[SCAN] InCuSe2, sheet: calculated E_g = 1.39 eV
[HSE03] GaSe, sheet: IP = 6.24 eV
[r²SCAN+rVV10] CuAu-I-type MnPd (remark: not the ground state): magnetization M = 2.29 μB/atom
[CHGNet 0.3.0 (machine-learned potential)] cubic PbCsBr3, shear strain of +5.4% between the [001] and [110] directions (remark: doubtful: a reported test of magnetic order or of stability may not show what is said of it): lowest ω_opt(Γ) (< 0 if imaginary) = -31.62 1/cm